DFT (PBEsol) gives rhombohedral Al2Pd3Sn3 (R-3m) a heat of formation of -0.3 eV per atom.